Calculations on a vacancy of O next to a vacancy of Ti in tetragonal SrTiO3 [I4/mcm] (charge -1, spin 1/2, on the O site with 4 Sr and 2 Ti at a mean 2.49 Å, about C1 symmetry, nucleus: Sr with 11 O at 2.51 to 2.84 Å, 2.51 Å from the atom with the most spin) with HSE06 hybrid DFT (remark: this charge is never the stable one; some of the distortion may be the host's own) yield a C_Q(⁸⁷Sr) of -34.9 MHz, a quadrupolar asymmetry parameter η_Q of 0.66, a net spin within the atom's Voronoi cell of -0.004 electrons, a s-projected spin magnetization within the atom's PAW sphere of -0.002 electrons and a d contribution to the site's PAW-sphere spin magnetisation of -0.003 electrons.